DFT results

1. dissociative electron attachment to gas-phase WOCl2 yielding Cl⁻ and WOCl: PBE0-D3(BJ)//ωB97X-D3(BJ) (remark: not checked against measurements; a ground state's spin is unsure) thermodynamic threshold energy at 0 K 1.12 eV